Calculated properties

Sc3Ni2Cu2 (space group C2/m) by DFT (r2SCAN) => cell volume per atom 16 Å^3/atom